Task: estimate the LDA result for Sc4MgAg in P4/mmm (remark: doubtful: it relaxed to a cell whose proportions differ from the given one's by over 8%).
Answer: E_f -0.1 eV atom⁻¹

Task: estimate the r2SCAN result for ordered GeS₀.₂₅Se₀.₅Te₀.₂₅ in P4mm.
Answer: E_f -0.1 eV atom⁻¹

Task: estimate the PBEsol result for the hafnium zirconium nitride Hf₃ZrN₃ in R3m.
Answer: E_f -1.6 eV atom⁻¹

Q: What does r2SCAN give for SiTe₂ in I4̄2d?
A: The E_f is -0.1 eV atom⁻¹.

Q: What does r2SCAN give for MgSc₂SeS₂Te in P1?
A: The E_f is -1.6 eV atom⁻¹.

Q: What does LDA give for Cs₂Pb₂STe₂ in C2/m (remark: doubtful: it includes the strain energy of another functional's geometry)?
A: The E_f is -0.7 eV atom⁻¹.

Task: estimate the rVV10 result for HfPt₂S₃Se₃ in Cm.
Answer: E_f -0.7 eV atom⁻¹

Task: estimate the r2SCAN result for the titanium silicide Ti₂Si in P6̄2m.
Answer: E_f -0.7 eV atom⁻¹